First-principles data

* rutile WO2 (P42/mnm), (100) surface, 5.0 Å film: GGA-PBEsol surface energy γ 2.02 J/m^2
* NiO (#225), (001) facet, 6.1 Å film: GGA-PBE (remark: doubtful: it includes the strain energy of another functional's geometry) surface energy γ 0.33 J/m^2
* Li2AuSn (#216), (110) facet, 9.1 Å film: PET-OMat-S (machine-learned potential) surface energy γ 0.61 J/m^2
* B2AsSb (#160), (11-20) facet, 3.5 Å film: PET-OMAD-S (machine-learned potential) surface energy γ 1.04 J/m^2
* Mg2Pb (#225), (111) facet, 4.0 Å film: MACE-MPA-0 (machine-learned potential) surface energy γ 0.47 J/m^2
* CdS (#186), (10-10) facet, 3.6 Å film: GGA-PBEsol (remark: doubtful: it includes the strain energy of another functional's geometry) surface energy γ 0.32 J/m^2
* AlNbO4 (Cmmm), (010) surface, 13.2 Å film: r²SCAN (remark: doubtful: it includes the strain energy of another functional's geometry) surface energy γ 0.54 J/m^2
* tetragonal SiS2 (I-42d), (110) surface, 13.3 Å film: DFT-LDA surface energy γ 0.82 J/m^2
* AgCu2Sn (#40), (100) facet, 8.9 Å film: PET-OMat-S (machine-learned potential) surface energy γ 0.77 J/m^2
* L10 NiFe (P4/mmm), (110) surface, 8.9 Å film: MACE-MPA-0 (machine-learned potential) surface energy γ 2.58 J/m^2
* SrPtZnGa (#160), (11-20) facet, 10.9 Å film: GGA-PBEsol surface energy γ 1.00 J/m^2
* AlBN2 (P3m1), (11-20) surface, 5.7 Å film: PET-OMAD-S (machine-learned potential) surface energy γ 0.79 J/m^2
* VNbN2 (#187), (11-20) facet, 5.7 Å film: PET-OMat-S (machine-learned potential) surface energy γ 2.51 J/m^2
* MnFeNi (#107), (110) facet, 3.5 Å film: MEAM (force field) (remark: not the ground state) surface energy γ 1.93 J/m^2
* Hg2ZnTe3 (#44), (010) facet, 20.6 Å film: Stillinger-Weber (force field) surface energy γ 0.44 J/m^2
* LiAg3Cl4 (#12), (100) facet, 19.1 Å film: MS2 (remark: doubtful: it includes the strain energy of another functional's geometry) surface energy γ 0.24 J/m^2